Compound & Symmetry & Case & Theory & Remark & Quadrupole coupling eQVzz/h of ⁹¹Zr [MHz] & Field-gradient asymmetry η & Net spin on the atom (in its Voronoi cell) [electrons] & Net s spin on the atom (in its PAW sphere) [electrons] & Net p spin on the atom (in its PAW sphere) [electrons] & Net d spin on the atom (in its PAW sphere) [electrons] \\
\hline
monoclinic ZrO2 & P21/c & Ca on Zr's site next to a vacancy of O, charge +1, spin 1/2, on the O site with 3 Zr at a mean 2.09 Å, about C1 symmetry, nucleus: Zr with 7 O at 2.03 to 2.27 Å, 2.15 Å from the atom with the most spin & hybrid DFT (HSE06) & this charge is never the stable one & -14.1 & 0.28 & -0.012 & -0.003 & -0.001 & -0.010 \\